crystal	space group	functional	remark	formation energy [eV/atom]
V2W4CN5	P3m1	r²SCAN+SOC	doubtful: it includes the strain energy of another functional's geometry	-0.54
CaLa4N4	I4/m	PET-OMat-S (machine-learned potential)	-	-1.19
Mg2Sc2MnS6	C2/m	DFT-PBEsol	-	-1.52
RuIr2Co	I-4m2	rev-vdW-DF2	doubtful: it includes the strain energy of another functional's geometry	0.03